Computed values

Q: What does r2SCAN+D3(BJ) give for monoclinic Mo2ReSSe5 (Cm, #8)?
A: The density of states within about 0.2 eV of the Fermi level is 0.511 states/eV per atom.

Task: estimate the M06-SX result for tetragonal ordered CaIn0.8Al0.2 (P4/mmm, #123) (lattice parameters set to Ca5Mg4Al values).
Answer: density of states within about 0.2 eV of the Fermi level 0.337 states/eV per atom